Simulation summary

[r2SCAN meta-GGA] RhGe4P4 (space group P1): rhodium 4d occupation number per atom = 8.3, occupied Rh 4d band center relative to the Fermi level = -3.88 eV, germanium 4s occupation number per atom = 1.4, occupied Ge 4s band center relative to the Fermi level = -9.84 eV, germanium 4p occupation number per atom = 2.5, occupied Ge 4p band center relative to the Fermi level = -5.52 eV
[r2SCAN meta-GGA] orthorhombic Mn3Si (space group Pmm2, #25): manganese 3d occupation number per atom = 5.7, occupied Mn 3d band center relative to the Fermi level = -2.81 eV, silicon 3p occupation number per atom = 3.3, occupied Si 3p band center relative to the Fermi level = -4.25 eV
[r2SCAN meta-GGA] trigonal TiGa5Y3O14 (space group P321, #150): yttrium 4d occupation number per atom = 1.1, centre of gravity of the occupied Y 4d states with respect to the top of the valence band = -2.30 eV, gallium 4s occupation number per atom = 0.5, centre of gravity of the occupied Ga 4s states with respect to the top of the valence band = -5.14 eV, gallium 4p occupation number per atom = 0.7, centre of gravity of the occupied Ga 4p states with respect to the top of the valence band = -3.10 eV
[r2SCAN meta-GGA] tetragonal Pd7ScP2 (space group I4/mmm, #139): scandium 3d occupation number per atom = 1.7, occupied Sc 3d band center relative to the Fermi level = -2.95 eV, palladium 4d occupation number per atom = 9.2, occupied Pd 4d band center relative to the Fermi level = -3.58 eV, phosphorus 3p occupation number per atom = 3.5, occupied P 3p band center relative to the Fermi level = -5.46 eV